Rh(111) with adsorbed CH4; rev-vdW-DF2; adsorbate C–H bond length 1.10 Å
Mo(110) with adsorbed MoO2(C2H5)Cl; rev-vdW-DF2; adsorbate C–H bond length 1.16 Å; r(C–C) within the adsorbate 1.52 Å; adsorbate Mo–Cl bond length 2.52 Å; longest Mo–O bond in the adsorbed species 2.26 Å